Calculated properties

DFT-PBEsol predicts that Pd2GeSi in Pmn21 (-1% biaxial strain in the (100) plane) has a maximum first-shell Si–neighbour separation r_max of 2.864 angstrom and a strain component in the direction normal to (100) of 1.674 %.
DFT-PBEsol predicts that Ti3WSi4 in Pmm2 (-1% (010) biaxial strain) has a maximum first-shell Si–neighbour separation r_max of 2.942 angstrom and a strain component in the direction normal to (010) of 0.692 %.
DFT-PBE predicts that NiCoRuSi6 in Imm2 (-0.5% (001) biaxial strain) has a maximum first-shell Si–neighbour separation r_max of 2.883 angstrom and a strain component in the direction normal to (001) of 0.524 %.
DFT-PBEsol gives GeSi2O6 in C222 (+2% (010) biaxial strain) a maximum first-shell Si–neighbour separation r_max of 1.627 angstrom and a strain component in the direction normal to (010) of -2.495 %.
DFT-PBE gives GeSi3C3Sn in Pmm2 (ε_[100] = -3%, uniaxial) a maximum first-shell Si–neighbour separation r_max of 1.927 angstrom and a mean transverse strain ε_trans of 0.784 %.
DFT (r2SCAN) predicts that WZrSi2 in Pmmm (P = 9 GPa) has a maximum first-shell Si–neighbour separation r_max of 2.979 angstrom and a volumetric strain of -4.896 %.
DFT (LDA) predicts that ordered Zr0.5Ti0.5Si2 in Amm2 (-2.4% (100) biaxial strain) has a maximum first-shell Si–neighbour separation r_max of 3.040 angstrom and a strain component in the direction normal to (100) of 1.399 %.
DFT-PBE gives ordered Ge0.5Si0.5O2 in Cc (-1.6% (001) biaxial strain) a maximum first-shell Si–neighbour separation r_max of 1.639 angstrom and a strain component in the direction normal to (001) of 0.479 %.
DFT (r2SCAN) predicts that Si4CSn3 in Pm (ε_[100] = +2.4%, uniaxial) has a maximum first-shell Si–neighbour separation r_max of 2.715 angstrom and a mean transverse strain ε_trans of -0.695 %.
DFT-PBEsol predicts that PdCoSi2 in P2_1 (ε_[010] = -3%, uniaxial) has a maximum first-shell Si–neighbour separation r_max of 3.022 angstrom and a mean transverse strain ε_trans of 1.176 %.
DFT-PBEsol gives orthorhombic tridymite (SiO2) in C2221 a maximum first-shell Si–neighbour separation r_max of 1.621 angstrom.
DFT-PBE gives ZrHfCo4Si4 in C2/m (ε_[001] = +1.5%, uniaxial) a maximum first-shell Si–neighbour separation r_max of 2.341 angstrom and a mean transverse strain ε_trans of -0.412 %.
DFT-PBEsol predicts that ordered Sn0.5Si0.5O2 in P2 (ε_[010] = -1.5%, uniaxial) has a maximum first-shell Si–neighbour separation r_max of 1.648 angstrom and a mean transverse strain ε_trans of 0.300 %.
DFT (LDA) predicts that Ru5Si3 in Pbam (ε_[001] = +1.2%, uniaxial) has a maximum first-shell Si–neighbour separation r_max of 3.049 angstrom and a mean transverse strain ε_trans of -0.417 %.
DFT-PBE predicts that Sn2GeSiO8 in Pmmm (-1.6% uniaxial strain along [100]) has a maximum first-shell Si–neighbour separation r_max of 1.986 angstrom and a mean transverse strain ε_trans of 0.613 %.
DFT-PBE gives HfSi2N4 in Cc (ε_[100] = -1.2%, uniaxial) a maximum first-shell Si–neighbour separation r_max of 1.919 angstrom and a mean transverse strain ε_trans of 0.298 %.